DFT results

r²SCAN ΔSCF on r²SCAN+rVV10 geometries predicts that a surface Zr atom (bonded to 4 O, and to Cl of the adsorbate; 0.9 Å below the adsorbate-free surface's top heavy atom) beside reacted SiMe3Cl (split into C3H9Si (on O) and Cl (on Zr)) on clean m-ZrO2(001) (coverage 0.93 per nm²) (remark: its lab check passed, but had no case like this; the surface is metastable, as it has a lower form; other products may be lower; less sure for a transition metal in a compound) has a Zr 3d5/2 relative binding energy (substrate line set to zero) of -0.04 eV, an initial-state contribution to the substrate-referenced zirconium 3d5/2 binding-energy shift of -0.21 eV and a final-state term of ΔE_B(Zr 3d5/2) relative to the substrate peak of 0.17 eV.